DFT results

compound & case & functional & remark & result \\
\hline
gaseous TiCl2I & name: dichloroiodotitanium & CCSD(T)//ωB97X-D3(BJ) & not checked against measurements; a large triples correction & IE_ad 8.52 eV \\
H2_ad → 2 H_ad on Ir(111) with a preadsorbed O layer of 9.7 atoms nm⁻² & slab area 1.03 × 10⁻¹⁴ cm² per cell & rev-vdW-DF2 & this method missed its lab check on clean surfaces' barriers; the barrier may be too high, as the path starts above the reactants' lowest state; a stray imaginary mode, so a lower structure may lie near; the layer rearranges into a higher form than its reference, and a lower one may exist; the search may have missed a lower arrangement of the layer; DFT didn't follow the whole path & activation energy from the adsorbed reactant 0.43 eV; saddle-point energy with respect to the gaseous reactant 0.36 eV \\
(001)-oriented monoclinic HfO2 between (001)-oriented TaC electrodes & O atom (bonded to 2 Hf at 2.03 to 2.04 Å and 1 Ta at 2.14 Å; 2.1 Å into the monoclinic HfO2(001) from the electrode's outer plane) in a stack & LAK ΔSCF on r2SCAN geometries & atoms' shifts narrowly missed their lab check; one small model of the interface; the shift's zero is unsure by a few tenths of an eV & O 1s peak shift towards higher binding energy from the average position in monoclinic HfO2(001) at 3 to 5.5 Å from the metal surface -0.79 eV \\
elementary step Ti(C2H4)(CH3)Cl2* + * → Ti(CH3)Cl2* + C2H4* on Al-terminated Al3Ti(110) & - & harmonic transition-state theory on optB88-vdW//rev-vdW-DF2 & the same calculation in rev-vdW-DF2 missed its lab check on barriers & log10 of the forward rate coefficient in s⁻¹ at 200 °C 7.9; log10 of the forward rate coefficient in s⁻¹ at 300 °C 8.9; log10 of the forward rate coefficient in s⁻¹ at 400 °C 9.5; log10(k_rev/s⁻¹) at 300 °C, per site at unit coverages 12.2 \\
InGaZnO4 (amorphous, quench rate = 270 K/ps) & O atom (bonded to 1 In and 2 Ga; 2.46 Å from the defect) at an O vacancy holding one H (charge -1; as H on metal; the missing O was bonded to 2 In and 1 Ga; nearest metals Zn at 1.5 Å, In at 1.9 Å, Zn at 2.1 Å, Zn at 2.6 Å and Ga at 3.0 Å) & DFT-r2SCAN & such values missed their lab check; a learned potential made the glass; metals trap two of the electrons, and in HSE06 such forms are almost never as stable as charge +1; includes a lasting rearrangement of the glass & C_Q(¹⁷O) 4.63 MHz; electric-field-gradient (EFG) asymmetry η 0.65 \\
α-cristobalite SiO2(101) with 4.9 single silanols per nm² & reaction O-SiMe3* + InMe3 → O-InMe2* + SiMe4 (inhibitor's displacement; following O-H* + SiMe3(NMe2) → O-SiMe3* + HNMe2; the grafted Si is bonded to one O of the surface), 1.63 nm² cell & rev-vdW-DF2//r2SCAN+rVV10 & not checked against measurements & ΔE_ads before reaction (negative if bound) -0.76 eV; net reaction energy including product desorption, from separated reactants to separated products -0.24 eV; ΔE_rxn from the separated reactants to the adsorbed products, prior to desorption -0.66 eV; desorption energy E_des (gaseous product) 0.42 eV \\
gaseous BF3(py) & name: trifluoro(pyridine)boron & ωB97X-D3(BJ) & - & centre-to-ligand B–F distance 1.378 angstrom; B–N distance 1.665 angstrom; θ_min(F–B–F) 113 °; largest ∠F–B–F 114 °; smallest F–B–N bond angle 105 °; θ_max(F–B–N) 106 ° \\
a free-standing (100) film of 5 cation layers cut from polar orthorhombic (Pca21) HfO2 & polar axis c, bare & r2SCAN+rVV10 & not checked against measurements; the k-mesh can miss a band edge & average bulk-based EA of the two surfaces 3.03 eV \\